Calculations on an O atom (bonded to 3 In; 3.44 Å from the defect) at an O vacancy (charge 0; the missing O was bonded to 3 In and 1 Zn; nearest metals Zn at 1.6 Å, In at 1.6 Å, In at 2.3 Å, In at 2.5 Å and Ga at 3.6 Å) in amorphous InGaZnO4 with DFT-r2SCAN (remark: such values missed their lab check; a learned potential made the glass) yield a NQCC C_Q for ¹⁷O of 4.67 MHz and a η (EFG) of 0.55.
With DFT-r2SCAN, we obtain for a Ga atom (with a share of the trapped electrons; neighbours O at 1.82, 1.96 and 1.97 Å; nearest metal Ga at 2.42 Å; 1.64 Å from the defect) at an O vacancy (charge 0; the missing O was bonded to 2 Ga and 2 Zn; nearest metals Ga at 1.6 Å, Ga at 1.7 Å, Zn at 2.6 Å, Zn at 2.8 Å and Zn at 3.3 Å) in amorphous Ga-Zn oxide (Ga:Zn = 1:2) (remark: not checked against measurements; a learned potential made the glass; includes a lasting rearrangement of the glass; with the core hole its sign may differ) an initial-state gallium 1s core-electron binding energy minus its mean value in the film without defects of 0.28 eV and an initial-state gallium 1s core-electron binding energy minus that of the same atom without the defect of 0.04 eV.
Calculations on the first transition state in the aqueous cleavage of the Ge-O bond of Ge(OH)2F-OSiH3 (a cluster model of SiGe's oxide) by HF (3 further explicit waters, etchant at 1 mol/L, associative path; at this point: Ge-F forms and H transfer) with B3LYP-D4/C-PCM yield a Ge–O(leaving group) distance of 1.753 Å, an unsigned wavenumber of the imaginary mode of 106 cm^-1, a Ge···F distance for the bond being formed of 2.536 Å and an angle between the incoming and leaving groups at the reaction center of 80 deg.
With harmonic transition-state theory on rev-vdW-DF2, we obtain for the dissociation of adsorbed acac into adsorbed CH3C(O)CHC(CH2)O and H on Ru(10-15) (acac: acetylacetonate) (remark: this method missed its lab check on barriers) a log10(k_f/s⁻¹) at 200 °C of 9.1, a log10(k_f/s⁻¹) at 300 °C of 9.7, a log10(k_f/s⁻¹) at 400 °C of 10.2 and a log10(k_rev/s⁻¹) at 300 °C, per site at unit coverages of 6.3.
Calculations on the reaction SnCl4(g) + H* → SnCl3* + HCl(g) (exchange with a surface group; the two bonds swap partners) at a surface Ge atom next to Si on H-covered Si(001)-2×1 (2.36 nm² cell) with r²SCAN+rVV10 (remark: not checked against measurements; a lower path may exist) yield an E_a from the adsorbed state of 1.24 eV, a ΔE_TS with reactants at infinite separation as reference of 0.87 eV, an E_b,rev referenced to the adsorbed products of 1.64 eV and an overall activation energy, largest rise from any state to a later one, with desorption included of 1.24 eV.
Calculations on the gas-phase dissociation Mo(NtBu)2(NMe2)2⁺ → Mo(NtBu)2(NMe2) + NMe2⁺ with ωB97M-V//ωB97X-D3(BJ) (remark: not checked against measurements; a ground state's spin is unsure; the ion is taken intact, though it has a lower isomer) yield a dissociation energy at 0 K of 5.01 eV.
Calculations on the reaction CH* → C* + H* on Al/Sc-terminated Al3Sc(111) precovered with 14.6 N per nm² (1.16 nm² cell) with r²SCAN+rVV10//rev-vdW-DF2 (remark: the same calculation in rev-vdW-DF2 missed its lab check on clean surfaces' barriers; the surface itself rearranges; the layer rearranges into a higher form than its reference, and a lower one may exist; the layer rearranges into a lower form than its reference; the layer has a lower arrangement that the search missed; the barrier may be too high, as the path starts above the reactants' lowest state; counts from the reactant's rearranged layer; may include a further rebuilding of the surface) yield an E_a of the reverse step, with the products adsorbed apart as the reference of 2.94 eV.
With ωB97M-V//r²SCAN+rVV10, we obtain for Ta(NtBu)(NEt2)3 adsorbed on amorphous Al2O3 with 7.2 F per nm² (coverage 0.45 per nm², intact) (remark: not checked against measurements; one small patch, and a learned potential made the glass; the surface is metastable, as it has a lower form; a bond of the surface opens) an adsorbate binding energy E_b (more negative = stronger binding) of -2.44 eV.